Computed values

## pyrope (Mg3Al2Si3O12)
r2SCAN meta-GGA results
volumetric mass density: 3.57 g/cm^3
decomposition energy (negative if stable): 17 meV atom⁻¹
cohesive energy per atom: 6.13 eV atom⁻¹
experiment: density 3.582 g/cm³ (pyrope, single crystal, at 1 atm)

## Ba2TiSiP4 (C2)
r2SCAN meta-GGA results
volumetric mass density: 3.74 g/cm^3
decomposition energy (negative if stable): 62 meV atom⁻¹
cohesive energy per atom: 4.41 eV atom⁻¹

## Au2O3Se3S (P1)
r2SCAN+rVV10 results
volumetric mass density: 6.68 g/cm^3
decomposition energy (negative if stable): -5 meV atom⁻¹
cohesive energy per atom: 3.60 eV atom⁻¹

## Ba3MoS6 (P1)
r2SCAN meta-GGA results
volumetric mass density: 4.05 g/cm^3
decomposition energy (negative if stable): 63 meV atom⁻¹
cohesive energy per atom: 4.65 eV atom⁻¹

## ScGeNbO6 (Pbcn)
r2SCAN meta-GGA results
volumetric mass density: 5.23 g/cm^3
cohesive energy per atom: 6.20 eV atom⁻¹

## CsMn2SbBr2 (P222)
r2SCAN meta-GGA results
volumetric mass density: 4.27 g/cm^3
decomposition energy (negative if stable): 71 meV atom⁻¹
cohesive energy per atom: 3.09 eV atom⁻¹

## La6VN (P4/nmm)
r2SCAN meta-GGA results
volumetric mass density: 5.98 g/cm^3
cohesive energy per atom: 4.39 eV atom⁻¹
N(EF): 0.88 per eV per atom

## TaW7Si16 (I4/mmm)
r2SCAN meta-GGA results
volumetric mass density: 9.80 g/cm^3
decomposition energy (negative if stable): 12 meV atom⁻¹
cohesive energy per atom: 6.09 eV atom⁻¹
N(EF): 0.19 per eV per atom